| crystal | space group | theory | remark | ratio of bulk to shear moduli (K/G) | P-wave velocity V_P [km s⁻¹] | shear sound velocity [km s⁻¹] | mean sound velocity v_m [km s⁻¹] | T_D [K] | lower limit of lattice thermal conductivity [W/m·K] |
|---|---|---|---|---|---|---|---|---|---|
| monoclinic Ta3VRu | C2/m | DFT (r2SCAN) | metallic, and in good metals electrons carry most of the heat | 2.62 | 4.85 | 2.44 | 2.74 | 323 | 0.85 |